Sc3InN4 in I4/mmm, neutral Sc-on-In antisite, 32-atom cell, from the pure elements; LDA (remark: doubtful: it includes the strain energy of another functional's geometry); defect formation enthalpy ΔH_f: -4.96 eV
AuSTa₅ in F4̄3m, neutral sulfur self-interstitial, 28-atom cell, from the pure elements; PBE; defect formation enthalpy ΔH_f: -0.05 eV